DFT results

Our DFT code (r2SCAN) gives a solid solution of 15 mol% ZnSe in ZnS, Na-doped at a level of 10^17 cm⁻³, grown under hydrogen (10^−1 bar, 775 °C, anion share 1) and thermally annealed at 500 °C (remark: hydrogen from H2 or its compound with the anion, whichever gives it the lower chemical potential; in holes, at the solubility limit) a log10 of the doping limit per cubic centimeter of 17.10.

VASP (PBEsol with hybrid band edges) gives WS$_{2}$:Nb ([Nb] = 10^20 cm⁻³, growth temperature 1100 °C, anion share 0.9) (remark: in holes, at the solubility limit) a log10 of the doping limit per cubic centimeter of 20.57.

VASP (PBEsol) gives annealed Al-doped Si (Al content 10^20.25 cm⁻³, growth temperature 1200 °C, hydrogen pressure during growth 10^−1 bar, annealing temperature 300 °C) (remark: in holes, at the solubility limit) a log10 of the doping limit per cubic centimeter of 19.68.

VASP (PBEsol) predicts that Ga-doped GeSi (10% Si, [Ga] = 10^18.7 cm⁻³) grown at 900 °C (remark: in holes, at the solubility limit) has a log10 of the doping limit per cubic centimeter of 20.93.

Our DFT code (r2SCAN) predicts that BP:Si ([Si] = 10^18 cm⁻³, growth temperature 1100 °C, anion share 0.7) (remark: in holes, at the solubility limit) has a log10 of the doping limit per cubic centimeter of 17.58.

VASP (PBEsol) gives the 4H polytype of SiC containing 10^17 Sc dopant atoms/cm³ after growth at 1700 °C with anion share 1 (remark: in holes, at the solubility limit) a log10 of the doping limit per cubic centimeter of 15.20.

VASP (PBEsol with hybrid band edges) predicts that a crystal of GaSb with zinc doping of 10^19.9 per cm³, thermally annealed at 400 °C following 700 °C growth at anion share 1 under hydrogen at 10^−1 bar (remark: in holes, at the solubility limit) has a log10 of the doping limit per cubic centimeter of 20.49.

VASP (PBEsol with hybrid band edges) gives SnS:Na,Sb ([Na] = 10^20.1 cm⁻³, [Sb] = 10^19.8 cm⁻³) grown at 375 °C with anion share 1 (remark: in holes, at the solubility limit) a log10 of the doping limit per cubic centimeter of 19.83.

Our DFT code (r2SCAN) predicts that GaAs:Be ([Be] = 10^17.6 cm⁻³, growth temperature 600 °C, anion share 0.5) (remark: in holes, at the solubility limit) has a log10 of the doping limit per cubic centimeter of 20.37.

HSE06 defect energies with mass action predicts that MoS2 with 25% WS2, doped with 10^20.6 cm⁻³ Ta, grown at 1100 °C with anion share 0.6 and 10^−4 bar of hydrogen, annealed at 675 °C (remark: hydrogen from H2 or its compound with the anion, whichever gives it the lower chemical potential; in holes, at the solubility limit) has a log10 of the doping limit per cubic centimeter of 20.77.

VASP (PBEsol with hybrid band edges) predicts that B-doped SiGe (5% Ge, [B] = 10^18.5 cm⁻³) grown at 900 °C (remark: in holes, at the solubility limit) has a log10 of the doping limit per cubic centimeter of 19.35.

VASP (PBEsol with hybrid band edges) gives Ga-doped Ge (10^20 cm⁻³) grown at 700 °C (remark: in holes, at the solubility limit) a log10 of the doping limit per cubic centimeter of 20.49.